| Crystal | Space group | Case | Functional | Remark | Result | experiment |
|---|---|---|---|---|---|---|
| monoclinic ZnBe2Te3 | Cc | - | AMSET without the carriers' screening of phonons (r2SCAN's bands fitted to HSE06's, with spin-orbit coupling) | - | relative contribution of polar optical phonons to hole scattering in the pure crystal at 900 K 92 %; AMSET peak σS² along the most favorable axis divided by σS² along the least favorable axis at equal p-type doping and 900 K 1.0; doping-optimised p-type AMSET power factor along the most favourable axis at 900 K 20.7 μW/(cm K²); AMSET-predicted p-type electrical conductivity at a carrier density of 10¹⁹ cm⁻³ and T = 900 K 45 S/cm; hole mobility at p = 10¹⁹ cm⁻³ and 900 K (AMSET) 28 cm²/(V s) | - |
| monoclinic Ca2(O2)F2 | C2/m | - | r²SCAN | - | modulus of elasticity in shear 45 GPa; modulus of elasticity in tension 116 GPa | - |
| BeHgSn2As4 | I-42m | - | Boltzmann equation in r2SCAN+rVV10 | - | r2SCAN BTE coherent share of κ_lat at 300 K 1.10 %; max-to-min anisotropy ratio of the phonon thermal conductivity at 300 K from r²SCAN BTE calculations 1.43; lattice thermal conductivity along the least conductive direction at 300 K (BTE, r2SCAN) 4.68 W m-1 K-1; ⟨Γ/ω⟩ (phonon BTE, r2SCAN, 300 K) 1.07 %; r²SCAN+rVV10 κl,avg at T = 300 K 6 W m-1 K-1 | - |
| cubic Ba3GaO | Pm-3m | - | r2SCAN+rVV10 | - | volume per atom 31.5 Å³/atom | - |
| HfZr3N4 | R-3m | - | revTPSS | - | crystal density 8.86 g/cm³; electronic density of states at the Fermi level N(EF) 0.31 per eV per atom | - |
| stannite Ag2ZnSiS4 | - | - | HSE06 | - | calculated energy band gap 2.35 eV | Ag2ZnSiS4 (Pc): optical gap = 3.28 eV |
| rhombohedral Sn5SbTe4 | R-3m | - | r2SCAN+rVV10 | - | spin polarization P of the electric current (P < 0 for minority spin) 0.00 %; RMS Fermi velocity vF,rms 7.21 10⁵ m/s; ωp,min over all directions 3.62 eV; ρλ product 29.7 10⁻¹⁶ Ω m²; ρλ figure of merit along the optimum axis 29.4 10⁻¹⁶ Ω m²; resistivity–mean free path product along the least favorable axis 30.3 10⁻¹⁶ Ω m² | - |
| NiGa5 | I4/mcm | - | r2SCAN with the coupling to phonons | - | γ (r2SCAN) 3.86 mJ/(mol K²) | - |
| antiperovskite Er3InN | - | - | PBEsol | 4f moments left out | net magnetization 0.00 μ_B/atom | - |
| monoclinic AsSe2 | P21 | temperature: 600, bands: hse06, carriers: holes, doping: 19 | perturbation theory (r2SCAN) | - | ε∞ used in AMSET 10.2 | - |
| cubic HfNb2Mo(310) surface | Fm-3m | - | r²SCAN | - | workfunction 3.60 eV | - |
| monoclinic CaNiAs2O7 | P21/c | - | r2SCAN+U | - | volume per atom 13.0 Å³/atom | - |
| Ni3Rh5 | Cmmm | - | PBEsol | - | incompressibility 256 GPa | - |
| tetragonal Nb5Ga3(321) surface | I4/mcm | - | r²SCAN | - | workfunction 4.13 eV | - |
| La2Zr2O7 | C2/m | (021) surface | r²SCAN | - | γ_surf 0.79 J/m² | - |
| rock-salt PbPo | - | - | r²SCAN | - | r2SCAN electron-phonon coupling constant λ at a doping of 0.1 holes per atom 0.84; logarithmic average phonon frequency ω_log at 0.1 holes per atom in r2SCAN 5.0 meV; superconducting critical temperature Tc at a hole doping of 0.1 per atom (anisotropic theory, r2SCAN) 3.3 K; r2SCAN-calculated critical temperature for superconductivity at a hole doping level of 0.1 per atom 2.9 K | - |